First-principles data

crystal  space group  case  method  remark  result
baddeleyite-type HfO₂  -  Si_Hf–V_O complex, charge +1, spin 1/2, on the O site with 3 Hf at a mean 2.08 Å, about C1 symmetry, nucleus: Hf with 6 O at 2.02 to 2.24 Å, with the most spin  HSE06  this charge is never the stable one  Voronoi spin population of the atom 0.319 electrons; s-orbital spin population in the atom's PAW sphere 0.007 electrons; PAW-sphere p spin population of the atom 0.010 electrons; Nd↑ − Nd↓ in the atom's PAW sphere 0.131 electrons
Si-I  -  Nbᵢ center, charge +2, spin 3/2, about Td symmetry, nucleus: Si with 4 Si at 2.36 Å, 9.73 Å from the atom with the most spin, mean of 12 alike  r2SCAN on HSE06 geometries  sensitive to the k-mesh  Voronoi spin population of the atom 0.004 electrons
3C-SiC  -  B_C center, 3C polytype, charge 0, spin 1/2, about C1 symmetry, nucleus: Si with 3 C at 1.88 to 1.91 Å and 1 B at 1.93 Å, 1.93 Å from the atom with the most spin  r2SCAN on HSE06 geometries  -  Voronoi spin population of the atom 0.013 electrons
zinc blende GaP  -  V_Ga–V_P complex, charge -3, spin 1/2, about Cs symmetry, nucleus: P with 4 Ga at 2.35 to 2.39 Å, 2.39 Å from the atom with the most spin, mean of 2 alike  DD-PBE0 on HSE06 geometries  -  Voronoi spin population of the atom 0.058 electrons
zinc blende Si₀.₅Ge₀.₅  No. 216  C_Si–V_Si complex, an ordered alloy, charge +1, spin 1/2, about Cs symmetry, nucleus: Si with 4 Ge at 2.39 to 2.44 Å, 5.63 Å from the atom with the most spin  r2SCAN on HSE06 geometries  sensitive to the k-mesh  Voronoi spin population of the atom 0.022 electrons
quartz (SiO₂)  No. 154  B_Si–V_O complex, charge 0, spin 1/2, about C1 symmetry, nucleus: Si with 3 O at 1.62 to 1.63 Å, with the most spin  r2SCAN on HSE06 geometries  -  Voronoi spin population of the atom 0.698 electrons
InGaZnO4  P2/m  Ag on Ga's site, Ga and Zn ordered in rows, charge +1, spin 1/2, about Cs symmetry, nucleus: Ag with 5 O at 1.97 to 2.25 Å, part of the defect, 2.25 Å from the atom with the most spin  r2SCAN on HSE06 geometries  -  Voronoi spin population of the atom 0.152 electrons
C  Fd-3m  Cu on C's site, charge +1, spin 1, about C3v symmetry, nucleus: Cu with 7 C at 1.79 to 2.48 Å, part of the defect and with the most spin  DD-PBE0 on HSE06 geometries  -  Voronoi spin population of the atom 0.401 electrons
β-Si₃N₄  -  Taᵢ center, charge 0, spin 1/2, about S6 symmetry, nucleus: Si with 4 N at 1.73 to 1.74 Å, 5.36 Å from the atom with the most spin, mean of 6 alike  PBEsol on HSE06 geometries  -  Voronoi spin population of the atom 0.000 electrons